Computed values

| Crystal | Symmetry | Case | Method | Remark | Result |
|---|---|---|---|---|---|
| cubic ScAl3 | Pm-3m, no. 221 | Mg solute, rich limits set by the pure elements or spontaneous vacancies, ignoring other compounds | RPBE on r²SCAN geometries | the same calculation in r2SCAN missed its lab check | Al-rich equilibrium activation enthalpy of diffusion via V_Al, with its most stable site as the zero of energy 2.44 eV; equilibrium activation energy for diffusion by the Al vacancy mechanism, relative to its most stable site (Sc-rich limit) 1.73 eV |
| tetragonal Al2Cu | I4/mcm, no. 140 | Hf solute, rich limits set by the pure elements or spontaneous vacancies, ignoring other compounds | optB86b-vdW on r²SCAN geometries | the same calculation in r2SCAN missed its lab check | equilibrium activation energy for diffusion by the Al vacancy mechanism, relative to its most stable site (Cu-rich limit) 1.73 eV; Al-rich equilibrium activation enthalpy of diffusion via V_Al, with its most stable site as the zero of energy 1.97 eV |